MACE-MPA-0 (machine-learned potential) predicts that CuPt₂Mo₄Nb in P4̄m2 has a bulk modulus B0 of 226 GPa.

vdW-DF-C09 predicts that Ir₃Fe in P4/mmm has a magnetization M of 0.00 μ_B/atom.

PET-OMat-S (machine-learned potential) gives ordered Hf₀.₅Ti₀.₅CoW in Imm2 (remark: without LO-TO splitting) an ω_max(Γ) of 298 cm^-1.

In experiments on unstrained BN (phase not stated), the band gap is 6.0 eV (indirect). DFT-HSE06 gives BN in Fmm2 (+2% biaxial strain in the (010) plane, other dimensions held) a calculated bandgap energy of 4.49 eV.

DFT-PBEsol predicts that CoAlF₆ in R3̄ has a magnetization M of 0.50 μ_B/atom.

DFT-HSE06 gives AgNaK₂F₆ in Fm3̄m (remark: doubtful: a missing or small moment may come from starting with too little spin, or none) a minimum optical phonon frequency ω_min at the Γ point (imaginary modes negative) of -2140 cm^-1.

DFT-PBEsol gives GaIn₂NSb₂ in P3m1 (+1.5% biaxial strain in the (11-20) plane) a calculated bandgap energy of 0.00 eV.

r2SCAN+SOC predicts that SnAgIn in P4/nmm has a volume of 23.1 Å³ per atom.

BEEF-vdW gives LaCsTe₂O₈ in P3̄m1 (remark: without LO-TO splitting) an ω_max(Γ) of 828 cm^-1.

HSEsol predicts that MoPt2-type Pt₂V in Immm (-1.5% biaxial strain in the (010) plane) has a minimum optical phonon frequency ω_min at the Γ point (imaginary modes negative) of 114.9 cm^-1.

DFT-r2SCAN predicts that CuIrZr in Cmcm (at 10 GPa) has a minimum optical phonon frequency ω_min at the Γ point (imaginary modes negative) of 97.24 cm^-1.

PET-MAD-S 1.6 (machine-learned potential) gives CaMgAu2In2 in P-3m1 a volume of 22.2 Å³ per atom.

DFT-PBEsol predicts that ordered Sc₀.₅Al₀.₅N in Pmn2₁ has a minimum optical phonon frequency ω_min at the Γ point (imaginary modes negative) of 166.6 cm^-1, a lattice thermal conductivity (κxx + κyy + κzz)/3 at 300 K of 46.44 W/(m K) and a direction-averaged lattice contribution to the thermal conductivity at 300 K with every element isotopically pure of 46.46 W/(m K).

DFT-HSE06 gives SrRbH₂F in P4/mmm (on the lattice of RbCaH2F) a calculated bandgap energy of 3.48 eV.

DFT-r2SCAN predicts that AlGaPbTe₄ in P4/nbm has a volume of 32.7 Å³ per atom.

WC gives ordered Ga₀.₅Al₀.₅P₀.₅Sb₀.₅ in Pmm2 a calculated Eg^dir of 0.316 eV.

DFT-PBEsol predicts that ordered Cs₀.₅Rb₀.₅VN₂ in F4̄3m has a volume of 17.6 Å³ per atom.

DFT-r2SCAN gives NiTiSi₄ in R3̄m (remark: without LO-TO splitting) an ω_max(Γ) of 426 cm^-1.

DFT-PBEsol gives Cs4SnPbSb4 in I222 a polycrystalline shear modulus in the Voigt-Reuss-Hill approximation of 4.28 GPa, a VRH Young's modulus of 11.63 GPa, an ω_max(Γ) of the simulation cell of 171.0 cm^-1, a mixing energy relative to Cs₂SnSb₂ and Cs₂PbSb₂ in the Ibam structure of 0.366 meV atom⁻¹, an isotropic Poisson ratio (VRH) of 0.358 and a polycrystalline longitudinal elastic wave velocity vl of 2.008 km s⁻¹.

MS2 gives CaCs₂ClI₃ in Immm a me* of 0.53 m_0.

HISS predicts that Mn₄Fe in I4/m (remark: not the ground state; doubtful) has a density of states within about 0.2 eV of the Fermi energy of 0.524 states/eV per atom.

PET-OMat-S (machine-learned potential) predicts that Al₃BP₃As in Pmm2 (-0.5% biaxial strain in the (001) plane) has a strain energy of 0.450 meV atom⁻¹ and an average in-plane stress (σxx + σyy)/2 (tensile > 0) of -0.769 GPa.

AM05 predicts that MgCaSe₂ in R3̄m (remark: without LO-TO splitting) has an ω_max(Γ) of 293 cm^-1.

DFT-PBEsol predicts that Zr2N in P42/mnm has a volume of 15.7 Å³ per atom.